Computed values

Within PBEsol, Fe2AlGe (space group Fmm2, no. 42) is found to have an electronic density of states near the Fermi level (within about 0.4 eV) of 0.898 states/eV per atom, a near-EF spin polarization of -7.04 %, a largest atomic spin magnetic moment of 0.082 μ_B and an energy difference ΔE with respect to the P4/mmm arrangement having 67% dissimilar-atom pairs of -4.977 meV per atom.
Within r2SCAN, CuNb (space group Pm-3m, no. 221) is found to have an electronic density of states near the Fermi level (within about 0.2 eV) of 0.576 states/eV per atom and an average vF of 4.043 10⁵ m/s.
Within PBEsol, Ca2BiSbO6 (space group C2/m, no. 12) (in the Ba2BiSbO6 lattice) is found to have a hole effective mass (harmonic mean over directions) of 1.428 m₀.
Within PBEsol, Fe3B (space group I-42m, no. 121) (biaxial ε∥ = -3%, (001) plane) is found to have a lattice strain perpendicular to the (001) planes of 2.182 %.
Within PET-OMat-S (machine-learned potential), SrCoSn2Ge (space group I4mm, no. 107) is found to have a lowest q = 0 optical phonon frequency ν_opt (minus sign if imaginary) of 81.38 cm-1.
Within PBEsol, Hg6STe5 (space group P3m1, no. 156) is found to have a formation energy from the elements of -0.12 eV/atom.
Within GLLB-SC, BaPbSn2O6 (space group Amm2, no. 38) is found to have an effective mass of electrons of 0.31 m₀.
HfS2 (space group P-6m2, no. 187) was studied in B3PW91, where its calculated energy gap equals 1.45 eV. Experiment gives HfS2 (P-3m1) a band gap of 1.9 eV.
Within PBEsol, In5GaAlP7 (space group R3m) is found to have an average volume per atom of 23.9 Å^3/atom.
Within PET-MAD-S 1.6 (machine-learned potential), Li2MgI4 (space group P2/m, no. 10) is found to have an average volume per atom of 30.4 Å^3/atom.
Within BEEF-vdW, Co3Ni3Ge2Si4 (space group Pm, no. 6) is found to have an average volume per atom of 12.1 Å^3/atom.
Within PET-OMat-S (machine-learned potential), CuBeSe2 (space group I-42d) (remark: without LO-TO splitting) is found to have a highest optical phonon frequency at Γ of 461 cm-1.
Within r2SCAN, CdSbP (space group C2, no. 5) is found to have a unit cell dimension a of 4.779 Å, a unit cell dimension b of 11.59 Å, a lattice parameter c of 6.254 Å, a mass density of 5.462 g/cm³, an average nearest-neighbour interatomic distance of 2.469 Å and a lattice parameter β (conventional cell) of 111.4 degrees.
LaLiCdAs2 (space group P3m1) (-0.75% biaxial strain in the (0001) plane) was studied in r2SCAN, where its hole effective mass (harmonic mean over directions) equals 0.261 m₀, its strain energy per atom equals 1.031 meV per atom and its mean in-plane stress (negative in compression) equals -0.923 GPa.
La2LuNiAl3Ge2 (space group Amm2, no. 38) was studied in r2SCAN, where its average volume per atom equals 21.0 Å^3/atom.
Within PET-OMat-S (machine-learned potential), UPt2Ge2 (space group P4/nmm, no. 129) is found to have an average volume per atom of 18.8 Å^3/atom.
Within LDA, zeta′-Au5Sn is found to have an electronic density of states near the Fermi level (within about 0.2 eV) of 0.284 states/eV per atom.
A15 V3Pd (space group Pm-3n, no. 223) ([001], [110] shear strain component = +1.12%) was studied in PBEsol, where its electronic density of states near the Fermi level (within about 0.2 eV) equals 1.606 states/eV per atom, its strain energy per atom equals 0.333 meV per atom and its shear stress component equals 0.742 GPa.
Na2MgHgF6 (space group R3, no. 146) (ordered R3 structure with 77% unlike-atom pairs) was studied in HSE06, where its calculated energy gap equals 4.79 eV.
Na2LiTiCl6 (space group P-3m1, no. 164) was studied in PBEsol+SOC, where its largest atomic spin magnetic moment equals 0.852 μ_B and its largest absolute orbital contribution to an atom's magnetic moment equals 0.046 μ_B.
C2H4N2S2 (space group P2_1/c, no. 14) (2 GPa) was studied in rVV10, where its average volume per atom equals 11.0 Å^3/atom.
CdHg3Zn3Te7 (space group R3m, no. 160) (biaxial ε∥ = -1.2%, (0001) plane) was studied in r2SCAN, where its lattice strain perpendicular to the (0001) planes equals 0.846 %.
Eu2NiCuAs2 (space group P-6m2, no. 187) was studied in MACE-MPA-0 (machine-learned potential), where its incompressibility equals 66 GPa.
InB4P3As2 (space group R3m, no. 160) was studied in r2SCAN+rVV10, where its unit cell dimension a equals 3.236 Å, its lattice parameter c equals 49.06 Å, its mass density equals 4.488 g/cm³ and its average nearest-neighbour interatomic distance equals 2.055 Å.